## Al<sub>2</sub>LuYO<sub>6</sub> [P-3m1]
DFT (PBE) results
mean atomic volume: 11.7 A^3/atom